First-principles data

crystal	system	functional	remark	Ga 2p chemical shift in binding energy, referenced to the average of all Ga sites in the defect-free film [eV]
amorphous InGaZnO$_4$ with a low mass density of 5.24 g cm⁻³	Ga atom (with a share of the trapped electrons; neighbours O at 1.85, 1.92 and 1.93 Å; nearest metal Ga at 2.42 Å; 3.63 Å from the defect) at interstitial H (charge -1; as a hydroxyl; nearest metals Zn at 2.5 Å, Ga at 2.7 Å, In at 2.9 Å, Ga at 3.3 Å and Ga at 3.6 Å)	LAK ΔSCF on r2SCAN geometries	not checked against measurements; a learned potential made the glass; metals trap two of the electrons, and in HSE06 such forms are almost never as stable as charge +1; includes a lasting rearrangement of the glass; without the cell's charged background, about 0.2 eV higher per unit of positive charge	-0.22